First-principles data

compound, symmetry, method, formation energy [eV per atom]
LiPt₂, "Fd3̄m, cubic", DFT (PBE), -0.43
SrCd₅Zn₂, "Immm, orthorhombic", r2SCAN meta-GGA, -0.19
SrHf(BO₃)₂, "R3̄, rhombohedral", r2SCAN meta-GGA, -3.20
AlTeBr₃Cl₄, "P6₃mc, hexagonal", r²SCAN+D4, -1.07
Cu₂Ga₂Te₃S, "Cm, monoclinic", r²SCAN+rVV10, -0.36
CsWO₃(IO₃), "Pna2₁, orthorhombic", r2SCAN meta-GGA, -1.60
HfReN, P4/nmm, r2SCAN meta-GGA, -1.29
K₂Ti₅C₃O₄, "R3̄m, rhombohedral", r2SCAN meta-GGA, -1.96